formula	symmetry	method	bulk modulus [GPa]
MgTaIrZn	F-43m, cubic	PBEsol	178
AgHg<sub>2</sub>GaSe<sub>2</sub>S<sub>2</sub>	Fmm2, orthorhombic	r2SCAN	57
In<sub>3</sub>GaAs<sub>2</sub>Sb<sub>2</sub>	Amm2, orthorhombic	GAM	36
Hf<sub>6</sub>Ga<sub>2</sub>N	Fm-3m, cubic	PET-OMat-S (machine-learned potential)	132